Simulation summary

AlCs3F6 [I4/mmm]
functional: HSE06
formation enthalpy: -3.21 eV/atom

Mg2O4SnZn [C2/m]
functional: HSE06
remark: doubtful: the result may have an error that comes from the set-up or the analysis
reflectivity at 589 nm: 31.21 %

GaIn5P3Sb3 [P3m1]
functional: MACE-MPA-0 (machine-learned potential)
incompressibility: 49 GPa

Cl3RbSr [R-3]
functional: GW (G0W0 from r2SCAN)
calculated lowest direct bandgap: 8.277 eV

Al3As2CuTe2 [P-4m2]
functional: mBJ
calculated energy band gap: 1.31 eV

ordered In0.4Ga0.6As [Imm2]
functional: r2SCAN
first-shell As bond distance (max.): 2.637 Å

Fe5Si [P-3m1], -1% biaxial strain in the (0001) plane
functional: PBEsol
elastic strain energy: 3.519 meV atom⁻¹
average in-plane stress (σ_xx + σ_yy)/2 (tensile > 0): -4.794 GPa

Zn3CdSn2O6 [P4mm]
functional: r2SCAN+rVV10
formation enthalpy: -1.19 eV/atom

ordered Sn0.5Ge1.5C [P3m1]
functional: PET-OMat-S (machine-learned potential)
volume per atom: 17.4 Å³ per atom

ScPb2TaO6 [P4/mmm]
functional: AM05
calculated energy band gap: 2.04 eV

Sr2LuNbO6 [C2/m]
functional: PBEsol
volume per atom: 13.7 Å³ per atom

Fe13Ge3 [Pm-3m], +3% uniaxial strain along [111], other dimensions held
functional: PBEsol
remark: doubtful
elastic strain energy: 10.75 meV atom⁻¹

I6Na2Pd [R-3]
functional: r2SCAN+D3(BJ)
incompressibility: 16 GPa

MnRh2Zr [P4/mmm]
functional: r2SCAN
density of electronic states g(E) within roughly 0.4 eV on either side of the Fermi level: 0.305 states/eV per atom
largest single-site spin moment (m_max): 4.050 Bohr magnetons

CdO3Zn2 [P3m1]
functional: PBEsol
volume per atom: 13.2 Å³ per atom

Co2Nb [P63/mmc]
functional: r2SCAN
density of electronic states g(E) within roughly 0.4 eV on either side of the Fermi level: 1.317 states/eV per atom
degree of spin polarisation around E_F: -11.71 %
largest single-site spin moment (m_max): 1.498 Bohr magnetons

NOSb [I212121]
functional: DD-r2SCANH
calculated energy band gap: 3.68 eV

Ag2ZnSiS4 [Pc], at 1.5 GPa
functional: PBEsol
conduction-band effective mass: 0.20 mₑ

Al2Ca2O5 [Immm], on the lattice of Sr2Al2O5
functional: r2SCAN
conduction-band effective mass: 0.50 mₑ

GeNiTi [P-6m2], on the lattice of TiIrGe
functional: PET-OMat-S (machine-learned potential)
incompressibility: 98 GPa

In2NP [P3m1]
functional: SevenNet-l3i5 (machine-learned potential)
formation enthalpy: 0.07 eV/atom

Ba4Zr3S10 [I4/mmm], +3% uniaxial strain along [110], other dimensions held
functional: CHGNet 0.3.0 (machine-learned potential)
elastic strain energy: 5.560 meV atom⁻¹
uniaxial stress (+ tensile, − compressive): 2.073 GPa

HfInZr2 [P4/mmm]
functional: PBEsol
incompressibility: 108 GPa

NiPt2Ta [I4/mmm], +1% uniaxial strain along [001]
functional: MACE-MPA-0 (machine-learned potential)
elastic strain energy: 1.140 meV atom⁻¹
uniaxial stress (+ tensile, − compressive): 2.481 GPa